Formula  System  Method  Remark  Result
bare (100) face of TiN  reaction EtI → C2H4I* + H* (by C-H scission, with the H going to the surface's N; EtI = iodoethane), A = 1.16 nm², P = 10 Pa  transition-state theory on r²SCAN+rVV10  this method missed its lab check on sticking probabilities; a lower path may exist; with estimated vibrations  log10 of the prefactor of the reaction from the adsorbed state in s⁻¹ (250 °C) 12.9; log10 of the rate constant of the reaction from the adsorbed state in s⁻¹ (250 °C) 3.0
W(110) with a (2×1) overlayer of 0.5 ML O in threefold hollow sites  reaction Hf(NMe2)4 → C8H23HfN4* + H* (by C-H scission, on the surface's metal atoms; Hf(NMe2)4 = tetrakis(dimethylamido)hafnium) at a full inhibitor layer of (dimethylamino)trimethylsilane (bound by SiMe3(NMe2) → SiC3H9* + C2H6N*; 1.2 per nm²), A = 1.70 nm², P = 10 Pa  transition-state theory on r²SCAN+rVV10  not checked against measurements; with estimated vibrations  log10 of the prefactor of the reaction from the adsorbed state in s⁻¹ (250 °C) 8.1
Cu (111), bare  reaction HfCl4 → HfCl3* + Cl* at a full inhibitor layer of CF3C2H4SH (bound by CF3C2H4SH → C3H4SF3* + ½ H2; 6.1 per nm²), A = 1.48 nm², P = 10 Pa  transition-state theory on r²SCAN+rVV10  not checked against measurements; a higher saddle may lie on the way; a surface atom is drawn up, over an unknown barrier; an unconfirmed saddle; with estimated vibrations  log10 of the prefactor of the reaction from the adsorbed state in s⁻¹ (250 °C) 12.7; log10 of the rate constant of the reaction from the adsorbed state in s⁻¹ (250 °C) -17.6
amorphous HfO2 with 6.7 OH/nm²  reaction [C6H6N]* + ZrCl4 → Cl* + [C6H6N]ZrCl3 at a full inhibitor layer of aniline (bound by aniline + OH* → C6H6N* + H2O; 4.2 per nm²), less one molecule per cell,, A = 1.19 nm², P = 10 Pa  transition-state theory on r²SCAN+rVV10  not checked against measurements; from a constrained structure, not a true saddle; one patch of a glass that a learned potential made; the constraint may raise the top; the products lie above the transition state; with estimated vibrations  log10 of the prefactor of the reaction from the adsorbed state in s⁻¹ (250 °C) 13.1; log10 of the rate constant of the reaction from the adsorbed state in s⁻¹ (250 °C) -0.6
bare Ru(0001)  reaction Hf(NMe2)4 → C8H23HfN4* + H* (by C-H scission; Hf(NMe2)4 = tetrakis(dimethylamido)hafnium) at a full inhibitor layer of 1,2-ethanedithiol (bound by ethanedithiol → C2H5S2* + ½ H2; 3.2 per nm²), 1.57 nm² cell, gas at 10 Pa  transition-state theory on r²SCAN+rVV10  not checked against measurements; the inhibitors move aside, over an unknown barrier; with estimated vibrations  log10 of the prefactor of the reaction from the adsorbed state in s⁻¹ (250 °C) 8.6
amorphous SiO2 with 4.1 OH/nm²  reaction O-H* + Ni(dmap)2 → O-Ni(dmap)* + Hdmap (Ni(dmap)2 = bis(1-dimethylamino-2-propoxo)nickel) at a full inhibitor layer of (dimethylamino)trimethylsilane (bound by SiMe3(NMe2) + H* → SiC3H9* + C2H7N; 2.8 per nm²), A = 1.45 nm², P = 10 Pa  transition-state theory on r²SCAN+rVV10  not checked against measurements; crowded by its periodic images; from a constrained structure, not a true saddle; its electronic state is in doubt; one patch of a glass that a learned potential made; the slab has a lower form; with estimated vibrations  log10 of the prefactor of the reaction from the adsorbed state in s⁻¹ (250 °C) 10.3; log10 of the rate constant of the reaction from the adsorbed state in s⁻¹ (250 °C) -16.9